Task: estimate the r²SCAN result for Ba4CoRe2O12 (R-3m).
Answer: incompressibility 109 GPa